First-principles data

formula, space group, case, functional, remark, result
amorphous In-Ga-Zn-O (In:Ga:Zn = 1:3:2), -, "O atom (bonded to 1 In, 2 Ga and 1 Zn; 3.93 Å from the defect) at interstitial H (charge -1; as H on metal; nearest metals Ga at 1.6 Å, Zn at 1.8 Å, Ga at 3.1 Å, In at 3.2 Å and Ga at 3.3 Å)", LAK on r2SCAN geometries, "such values missed their lab check; a learned potential made the glass; usually not the lowest form at this charge; the sign means little, as η is near 1", quadrupole coupling C_Q of ¹⁷O -3.04 MHz
ZB GaAs, -, "W interstitial, total magnetic moment 1 μB for q = +1 and 0 μB for q = 0", DFT-HSE06, "from an extrapolated curve; such barriers missed their lab check, and real ones can be far lower", classical capture barrier from the configuration-coordinate curves (hole capture at charge 0) 1.19 eV
H-terminated Si(100)-(2×1) (one H per dimer atom), -, "band of the Si-H stretch of SiH bonded to three Si (5 modes per cell) at the reacting site before the step Si-H* + MoOCl4 → Si-MoOCl3* + HCl, cell covering 1.2 square nanometres", r2SCAN+rVV10, not checked against measurements, "infrared intensity (per cell, field normal to the surface) 89 km/mol"
the gas-phase dissociative ionization e⁻ + Rh(SiH3)(CO)3 → Rh(SiH3)(CO)2 + CO⁺ + 2 e⁻, -, -, CCSD(T)//ωB97X-D3(BJ), not checked against measurements, thermochemical threshold energy at 0 K 15.28 eV
zinc-blende Si0.5Ge0.5, -, "Ni dopant on a Si site, an ordered alloy, charge -1, spin 1/2, about Cs symmetry, nucleus: Ge with 4 Si at 2.40 Å, 6.1 Å from the atom with the most spin, mean of 2 alike", DD-PBE0 on HSE06 geometries, not the lowest state that a search found; not HSE06's ground state; the isotropic part lacks core polarization, isotropic ⁷³Ge hyperfine coupling a -8.19 MHz; axial ⁷³Ge hyperfine coupling b (A∥ = a + 2b) -1.40 MHz
Ga2O3 in the amorphous phase, -, "Ga atom (neighbours O at 1.85, 1.87, 2.00 and 2.30 Å; H at 1.58 Å; nearest metal Ga at 3.00 Å; 1.58 Å from the defect) at an O vacancy holding two H (charge 0; as two H on metals; the missing O was bonded to 3 Ga; nearest metals Ga at 1.8 Å, Ga at 1.9 Å, Ga at 2.0 Å, Ga at 2.8 Å and Ga at 3.2 Å)", r2SCAN ΔSCF, not checked against measurements; a learned potential made the glass, core-level Ga 2p binding-energy shift (relative to its element's mean in the defect-free film) -0.16 eV
dissociation step *Zn(C2H5)2 → *Zn(C2H5) + *C2H5 on Cl/Ir(111) with 6.8 Cl atoms per nm² already on the surface, -, 1.03 nm² of surface per periodic cell, harmonic transition-state theory on r2SCAN+rVV10//rev-vdW-DF2, "the same calculation in rev-vdW-DF2 missed its lab check on clean surfaces' barriers; an adsorbed state may be short-lived; it may split as it lands; the saddle is mainly another motion than the bond's breaking; may be too fast, as any rise to the separated fragments isn't counted", log10 of the forward rate constant in s⁻¹ (200 °C) 12.5; log10 of the forward rate constant in s⁻¹ (300 °C) 12.4; log10 of the forward rate constant in s⁻¹ (400 °C) 12.4
AlMo3, No. 223, "vacancy-mediated W diffusion, substituting for Mo, as a complex with a vacant Mo site", optB86b-vdW on r2SCAN geometries, not checked against measurements, solute-vacancy binding energy (positive if they attract) 0.01 eV
theta-Al2O3, -, "O vacancy, O site, CN = 3 (Al), d_avg = 1.83 Å, M = 1 μB (q = +1), 0 μB (q = 0), metastable at q = 0", HISS, one charge is never the lowest (negative U); this method missed its lab check, transition level above valence band (+1/0) 4.13 eV; transition level below conduction band (+1/0) 3.70 eV
"O/Cl:Ge(100)-(2×1) (one Cl on every dimer atom, 0.8 O nm⁻²)", -, "removal of one surface atom as GeO(g), simulation cell with a 1.28 nm² cross-section parallel to the surface", HSE06//r2SCAN+rVV10, "not checked against measurements; a rebuilt layer, which a real surface needn't reach; an upper bound", "removal energy (at the easiest site found, with any ligands taken from the surface) 3.61 eV"
clean MgO(100) slab, -, "C atom (bonded to 2 F and C, and to O of the surface) of intact adsorbed hexafluorobutadiene, surface concentration Γ = 0.71 nm⁻²", HSE06 ΔSCF on r2SCAN+rVV10 geometries, "not checked against measurements; at best metastable, as a reacted form is lower; less sure, as electrons probably drifted into a level that the hole pulls down", core-level C 1s binding-energy shift (relative to C bonded to 2 F and C in gaseous C4F6) -0.71 eV
amorphous In-Ga-Zn-O (In:Ga:Zn = 10:1:1), -, "O atom (neighbours Ga at 1.89 Å (which has 4 O), In at 2.13 Å (5 O), In at 2.19 Å (6 O)), defect-free, melt-quenched sample 5, broadened by 1 eV, energy scale aligned to the experimental peak of ZnO", r2SCAN with half a core hole, not checked against measurements; a learned potential made the glass, peak cross-section of the O K-edge absorption (1st of 3 peaks) 0.92 Mb; peak cross-section of the O K-edge absorption (2nd of 3 peaks) 1.17 Mb; peak cross-section of the O K-edge absorption (3rd of 3 peaks) 0.44 Mb
m-Hf0.5Zr0.5O2 in P21/c with S replacing anions on 6.25% of anion sites, -, "unstressed, disorder represented by a single Hf16Zr16O60S4 quasirandom cell", HSE06 on r2SCAN+rVV10 geometries, not checked against measurements, energy relative to the polar Pca21 phase -78.1 meV per formula unit
bare w-ZnO(10-10), -, "ordered monolayer of the phosphonic acid C11H25O4P (R-PO(OH)2 → RPO3H* + H*, R = 11-hydroxyundecyl, H* on a surface anion), 2-molecule cell, 3.98 molecules/nm²", r2SCAN+rVV10 on rev-vdW-DF2 geometries, "this kind of calculation missed its lab check; such changes were mostly too negative; a proton has passed between the heads, so the equation gives their average form", "change in work function on coating (the step in the vacuum level, with no band bending) 0.88 eV"
ruthenium at the coincidence-site-lattice interface between copper (111) and tantalum-terminated rock-salt TaN(111), -, "area per solute 0.72 nm², supercell with 13:9 surface cells, rotation angle 13.9°, in-plane strains in TaN of -2.3% and -2.3%", DFT-PBEsol, "not checked against measurements; an idealized interface, with no sites tried inside the TaN; the partner has distorted", segregation energy from a substitutional site in bulk Cu (negative if bound) (most stable site) -0.77 eV
RuSi, No. 221, "vacancy-mediated Na diffusion, substituting for Ru, as a complex with a vacant Ru site", optB86b-vdW on r2SCAN geometries, not checked against measurements, solute-vacancy binding energy (positive if they attract) 0.20 eV
"N-substituted o-Hf0.5Zr0.5O2 (Pca2₁, polar) with N on 3.12% of anion sites and compensating vacancies on 1.56% of O sites", -, "(111) epitaxial film, biaxial strain of -2%, alloy modelled by one Hf16Zr16O61N2 SQS, spatially uniform switching where the spacer layers turn polar and the polar layers turn into spacers", DFT (LDA), the same calculation in r2SCAN+rVV10 missed its lab check; real films switch at far lower fields, intrinsic coercive field from the path's steepest slope (forward) 10.1 MV/cm; intrinsic coercive field from the path's steepest slope (backward) 6.3 MV/cm
free-standing wurtzite (P6_3mc) AlN(0001) slab with 7 cation layers, -, "2×2 periodicity with 3 × (OH⁻ on the positive-polarization face + H⁺ on the negative-polarization face), La_Al doping of 1 per 33 Å² cell in the outermost cation layer at the positive-polarization face", LDA on r2SCAN+rVV10 geometries, not checked against measurements; includes a lasting rearrangement of the host; sensitive to the arrangement of H, change on doping in the vacuum-level step (polarization's positive face minus polarization's negative face) -0.68 eV
layered hexagonal (held flat) Al0.75Sc0.25N with C on 4.17% of the anion sites and O on 4.17% of the anion sites, -, "unstressed, disorder represented by a single Al36Sc12C2N44O2 quasirandom cell", r2SCAN+rVV10, -, effective coordination number of O 3.3; mean bond length of O 1.964 Å; effective coordination number of C 4.8; mean bond length of C 2.046 Å
amorphous oxide of In and Zn in the atomic ratio 1:5, -, "Zn atom (neighbours O at 1.94, 2.02, 2.03 and 2.15 Å; nearest metal Zn at 2.84 Å; 2.38 Å from the defect) at interstitial H (charge +1; as a hydroxyl; nearest metals Zn at 2.2 Å, Zn at 2.4 Å, Zn at 2.6 Å, Zn at 2.7 Å and In at 2.8 Å)", LAK on r2SCAN geometries, such values missed their lab check; a learned potential made the glass, quadrupole coupling C_Q of ⁶⁷Zn 19.1 MHz; field-gradient asymmetry η 0.42
gas-phase dissociative electron attachment e⁻ + BMe2(dmp) → BMe2⁻ + dmp, -, dmp: 3-dimethylaminopropyl, B2GP-PLYP-D3(BJ)//ωB97X-D3(BJ), not checked against measurements, thermochemical threshold energy at 0 K 4.86 eV
fluorinated (-111) surface of monoclinic ZrO2 with 18.0 F atoms per nm², -, "reaction ZrBr3* + F* + SiBr4(g) → ZrBr4* + SiFBr3(g) at a top Zr atom (originally bonded to 6 F; already out on the surface, 6.4 Å from its lattice site), restructured surface, 1.33 nm² supercell", ωB97M-V//r2SCAN+rVV10, "not checked against measurements; a state may be metastable; the surface has many rebuilt forms, and lower ones may exist; the surface is metastable, as it has a lower form", reaction energy of the ligand's uptake -0.05 eV
TiSi, No. 62, Ta dopant on a Si site, RPBE on r2SCAN geometries, not checked against measurements, solution energy (against bulk Ta and bulk Si) 3.28 eV
clean (111) surface of rhodium, -, "band of the torsion of CH3 bonded to three Rh (one mode per cell) at the reacting site after the step InMe3 → InMe2* + Me*, cell covering 1.0 square nanometres", rev-vdW-DF2, not checked against measurements; the product may have lower forms, "infrared intensity (per cell, field normal to the surface) 0.0 km/mol"